Simulation summary

formula & symmetry & system & theory & remark & result \\
\hline
wurtzite aluminium nitride & - & substitutional Li on the Al site next to a H interstitial (Li$_{\mathrm{Al}}$–H$_{\mathrm{i}}$), charge +1, spin 1, about Cs symmetry, nucleus: N with 3 Al at 1.90 to 1.94 Å and 1 Li at 2.03 Å, with the most spin, mean of 2 alike & PBEsol on HSE06 geometries & the ground state is unsure & ¹⁴N isotropic hyperfine coupling constant 6.07 MHz; ¹⁴N dipolar HFCC A$_{dip}$ (A∥ = A$_{iso}$ + 2A_dip) 12.8 MHz; ¹⁴N NQCC 3.93 MHz; net spin within the atom's Voronoi cell 0.564 electrons \\
breakdown of CH$_2$CHCH already adsorbed on N/Ti-terminated TiN(100) into CH$_2$CH* and CH* & - & - & harmonic transition-state theory on rev-vdW-DF2 & this method missed its lab check on barriers & log10 of the forward rate constant in s⁻¹ at 200 °C -4.8; log10 of the forward rate constant in s⁻¹ at 300 °C -1.8; log10 of the forward rate constant in s⁻¹ at 400 °C 0.4; log10 of the backward rate constant in site⁻¹ s⁻¹ at 300 °C and unit coverages 7.5 \\
α-cristobalite SiO2(101) with 4.9 single silanols per nm² & - & band of the symmetric N-C stretch of CH3 bonded to N (3 modes per cell) at the reacting site after the step O-H* + HfCp(NMe2)3 → O-Hf(NMe2)3* + CpH, 1.6 nm² cell & PBEsol & the product may have lower forms & ⟨d⟩ of the stretching bonds 1.454 Å \\
monoclinic Al$_7$BN$_8$ & Cm & substitutional Sc on the B site (Sc$_{\mathrm{B}}$), alloy with an ordered atomic arrangement & r2SCAN & this charge state isn't settled; may be far off, from a poor partition & Bader charge on Sc for defect charge state q = -2 1.88 e \\
bare InAs(110) surface with no adsorbates & - & band of the antisymmetric Mo-O stretch of O bonded to In and Mo (one mode per cell) at the reacting site after the step MoO2Cl2 → MoO2Cl* + Cl*, 1.6 nm² per periodic cell & rev-vdW-DF2 & the product may have lower forms & ⟨d⟩ of the stretching bonds 1.733 Å \\
m-hafnium(IV) oxide & - & substitutional Sr on the Hf site next to substitutional W on the Hf site (Sr$_{\mathrm{Hf}}$–W$_{\mathrm{Hf}}$), energetically preferred configuration in each charge state & DD-r2SCAN & the supercell may bias an open shell's anisotropy; not checked against measurements & lowest principal value of the elastic dipole tensor for q = -2, E$_F$ = E$_{VBM}$ (positive = expansive) 12.8 eV; elastic dipole P$_{mid}$ (intermediate eigenvalue, positive for outward expansion of the crystal), charge -2, E$_F$ = VBM 13.8 eV; largest principal elastic dipole component, q = -2, Fermi level referenced to and set at the VBM (positive sign for lattice dilation) 25.0 eV \\
a shorted capacitor of polar (Pca21) Hf0.5Zr0.5O2 (001) between Mo(110) electrodes & - & 8 cation planes thick, ordered alloy, bcc Mo strained to fit the film, abrupt single-domain model, polarization counted from cubic fluorite, with Sr in place of all the outermost cations and 1 O removed for each outermost cation at its top interface, polarized toward the top interface & r2SCAN+rVV10 & not checked against measurements; the film became distorted at an interface & change in electron barrier height at the top interface relative to the stoichiometric interface 1.06 eV \\
H-terminated Si(111) (apart from the reaction site) & - & band of the bend of SiH bonded to three Si (2 modes per cell) at the reacting site after the step SiH2Cl2(g) → SiH2Cl* + Cl* (at two neighbouring top atoms (bare Si and bare Si)), 1.2 nm² per periodic cell & r2SCAN+rVV10 & the product may have lower forms & harmonic vibrational frequency of the band's lowest mode 621 cm^-1; highest harmonic frequency in the band 631 cm^-1 \\
alpha-Al2O3 & R-3c & Zr on Al's site next to Zr on Al's site, charge +1, spin 1/2, about D3 symmetry, nucleus: O with 4 Al at 1.81 to 1.98 Å, 4.49 Å from the atom with the most spin, mean of 6 alike & r2SCAN on HSE06 geometries & - & C$_Q$(¹⁷O) 2.45 MHz; net spin within the atom's Voronoi cell 0.001 electrons \\
SiCl(CH$_3$)$_3$ + GeH$_4$ → SiH(CH$_3$)$_3$ + GeH$_3$Cl (gas-phase ligand exchange) & - & - & r2SCAN-D4//ωB97X-D3(BJ) & not checked against measurements & ΔH$_{rxn}$ at 298 K 51.1 kJ/mol \\
polar Pca2_1 Hf$_{0.5}$Zr$_{0.5}$O$_2$(001) slab between the (110) faces of two tungsten electrodes shorted together & - & 8 cation planes thick, ordered alloy, bcc W strained to fit the film, abrupt single-domain model, polarization counted from cubic fluorite, with Hf in place of all the outermost cations at its top interface, polarized away from the top interface & PBEsol on r2SCAN+rVV10 geometries & not checked against measurements & change in electron barrier height at the top interface relative to the stoichiometric interface -0.07 eV \\
reaction Cu(hfac)(cod)(g) + 3/2 [Al(CH3)2Cl]2(g) + 10 H2(g) → CuAl(s) + 2 Al(CH3)3(g) + cod(g) + CH3CCH(g) + C2H4(g) + 3 HCl(g) + 2 H2O(g) + 6 HF(g) & - & cod: 1,5-cyclooctadiene, hfac: hexafluoroacetylacetonate & ωB97M(2) with measured sublimation enthalpies and rev-vdW-DF2's formation energy of the solid & the same calculation in ωB97M-V missed its lab check & Δ$_r$H(298 K) 2.86 eV \\